Calculated properties

Q: What does PBEsol give for the band of the Al-O stretch of OH bonded to two Al (mixed with the bend of OH bonded to two Al; one mode per cell) at the reacting site after the step O-H* + SiPh(OMe)3 → O-SiPh(OMe)2* + MeOH on hydroxylated α-Al2O3(0001), with 15.3 bridging OH per nm² (1.4 nm² cell) (remark: such values missed their lab check in r2SCAN+rVV10; the product may have lower forms; less sure, as it couples to atoms that were held)?
A: The vibrational frequency in the harmonic approximation is 696 cm^-1.

Task: estimate the r2SCAN result for cleavage through a sheet of Sb on Rh sites in the (111) plane of Rh (Fm-3m) (4.0 Sb per nm² or 1 per 4 primitive cells of the plane, neutral cell, cut between atomic planes 2.19 Å apart).
Answer: traction at a rigid opening displacement of 0.25 Å 24.3 GPa, traction at a rigid opening displacement of 0.45 Å 28.1 GPa, traction at a rigid opening displacement of 0.65 Å 26.3 GPa, traction at a rigid opening displacement of 0.9 Å 21.3 GPa, traction at a rigid opening displacement of 1.4 Å 11.9 GPa and traction at a rigid opening displacement of 2.2 Å 3.86 GPa

Task: estimate the r2SCAN result for interstitial In in amorphous LaAlO3 (total charge +3, EF halfway between the band edges, sample mean over cells with the metal at each cell's lowest-energy site) (remark: not checked against measurements; a learned potential made the glass).
Answer: dissolution energy relative to bulk In 0.90 eV and solution energy referenced to the isolated In atom -1.50 eV

Q: What does HSE06 give for Ru on Ti's site in rutile TiO2 (P42/mnm) (charge +2, spin 1, about C2 symmetry, nucleus: Ti with 6 O at 1.83 to 2.12 Å, 3.04 Å from the atom with the most spin, mean of 2 alike) (remark: hardly checked against measurements for such a metal)?
A: The ⁴⁷Ti isotropic hyperfine coupling constant is -5.12 MHz and the A_dip(⁴⁷Ti) (A∥ = A_iso + 2A_dip) is -0.75 MHz.

Q: What does rev-vdW-DF2 give for the band of the C-N stretch of NH bonded to C and two Mo (mixed with the bend of CH bonded to two C and two Mo; one mode per cell) at the reacting site after the step aniline → NHPh* + H* (aniline dissociates at a bond to H) on bare molybdenum (110) substrate (A_cell = 1.1 nm²) (remark: such values missed their lab check in r2SCAN+rVV10; the product may have lower forms)?
A: The vibrational frequency in the harmonic approximation is 1174 cm^-1.

Q: What does binary-encounter-Bethe (BEB) theory on G0W0 levels//ωB97X-D3(BJ) give for gaseous F3NO (name: trifluoramine oxide) (remark: not checked against measurements)?
A: The electron-impact TICS at 15 eV is 0.0378 Å², the electron-impact TICS at 20 eV is 0.716 Å², the electron-impact TICS at 30 eV is 2.58 Å², the electron-impact TICS at 50 eV is 4.86 Å², the electron-impact TICS at 70 eV is 5.91 Å² and the electron-impact TICS at 100 eV is 6.45 Å².

Q: What does binary-encounter-Bethe (BEB) theory on G0W0 levels//ωB97X-D3(BJ) give for gaseous [GaI3]2 (name: gallium triiodide dimer) (remark: this method missed its lab check)?
A: The total electron-impact ionization cross section at the peak is 38.0 Å².

Q: What does r2SCAN ΔSCF on r2SCAN+rVV10 geometries give for a surface Hf atom (bonded to 5 F and 2 O, and to N of the adsorbate; 1.1 Å below the adsorbate-free surface's top heavy atom) beside intact adsorbed Zr(NMe2)4 on fluorinated monoclinic HfO2(-111), with 18.3 F per nm² (coverage 0.76 per nm²) (remark: its lab check passed, but had no case like this; the surface is metastable, as it has a lower form; its calibration, in a metal, may not carry over; a bond of the surface opens; less sure for a transition metal in a compound)?
A: The Hf 4f7/2 binding energy (referenced to the vacuum level of the adsorbate-free surface, calibrated to one measured line) is 25.10 eV.

Q: What does r2SCAN give for an O atom (bonded to 3 Ga; 3.22 Å from the defect) at interstitial H (charge -1; as a hydroxyl; nearest metals Zn at 2.4 Å, Ga at 2.5 Å, Ga at 2.6 Å, Zn at 2.7 Å and Ga at 3.0 Å) in amorphous Ga-Zn-O with Ga:Zn = 1:1 (remark: such values missed their lab check; a learned potential made the glass; metals trap two of the electrons; includes a lasting rearrangement of the glass)?
A: The ¹⁷O C_Q is 4.46 MHz and the EFG asymmetry parameter η is 0.10.

Q: What does r2SCAN+rVV10 give for the Pd/o-HfO2/Pd stack in short circuit ((001)-oriented Pca2_1 film, (111)-oriented metal) (single-domain slab with 8 cation planes, fcc palladium strained to fit it, atomically abrupt interfaces, polarization measured from the cubic fluorite structure) (remark: this method missed its lab check; the electrode is strained by up to 5.3%; an electrode reconstructed; includes any change in the interface's bonding)?
A: The n-type Schottky barrier for P away from the electrode relative to P toward it is -0.75 eV and the effective charge-screening length l_eff is -0.053 Å.

Q: What does r2SCAN give for an additional N atom in a-Ir45Ta55 (single cell, lowest-energy configuration, local environment Ta (2.16, 2.16, 2.18, 2.20, 2.21, 2.22 Å), no ZPE) (remark: not checked against measurements; a learned potential made the glass)?
A: The E_sol (most stable site, per atom, vs. N2 gas) is -2.97 eV.

Task: estimate the r2SCAN+rVV10 result for wurtzite-structure GaN containing 16.7 at.% beryllium and 16.7 at.% germanium relative to total cations (zero pressure, one Ga32Be8Ge8N48 SQS).
Answer: effective coordination number around Ga 4.0, mean bond distance of Ga to its bonded neighbours 1.935 Å, effective coordination number around Be 3.8, mean bond distance of Be to its bonded neighbours 1.795 Å, effective coordination number around Ge 4.0 and mean bond distance of Ge to its bonded neighbours 1.870 Å